RPBE//rev-vdW-DF2 predicts that the splitting of an acac ligand from adsorbed Ir(acac)3, giving adsorbed Ir(acac)2 and co-adsorbed acac, on the iridium (211) surface precovered with 1.1 acac per square nanometre (1.82 nm² cell, acac: acetylacetonate) (remark: any barrier to entering the layer is left out; DFT didn't follow the whole path) has a saddle-point energy with respect to the gaseous reactant of 2.30 eV.